{"formula": "ZnCd2HgTe4", "sg": "P-42m", "xc": "N12-SX", "remark": "doubtful: it includes the strain energy of another functional's geometry", "energy of mixing ΔE_mix (reference states: ZnHg₃Te₄ and ZnCd₃Te₄, both in space group P4̄3m) [meV/atom]": 0.802}